According to DFT-r2SCAN, a Si dangling bond (backed by three Si, a centre of the Pb family) with added H near the interface of HfO2/SiO2 on Si(110) (0.9 Å into the Si from interface 1, the upper (110) face of Si against SiO2) (remark: one site in one model; a lower structure may be missing; the same calculation in HSE06 missed its lab check) has a hydrogen binding energy at εF = ε_VBM(Si), taking interstitial H at a depth of 6.5 Å in Si as the reference (positive when binding is favourable) of 1.64 eV, a binding energy relative to interstitial H at a depth of 6.5 Å in the Si (positive if bound) with the Fermi level at Si midgap of 2.10 eV and a binding energy relative to interstitial H at a depth of 6.5 Å in the Si (positive if bound) with the Fermi level at the Si conduction band minimum of 2.09 eV.